Calculated properties

| Crystal | Space group | Method | Refractive index at long wavelengths | Electronic permittivity | Refractive index at 589 nm | Birefringence at long wavelengths | Birefringence at 589 nm | Abbe number |
|---|---|---|---|---|---|---|---|---|
| Cs2TlMn2Cl7 | I4/mmm | r2SCAN+U+rVV10 shifted to the HSE06 gap | 1.80 | 3.25 | 1.84 | 0.001 | 0.002 | 35 |
| Sr3(SeO3)2Cl2 | C2 | r2SCAN shifted to the HSE06 gap | 1.75 | 3.07 | 1.77 | 0.108 | 0.115 | 45 |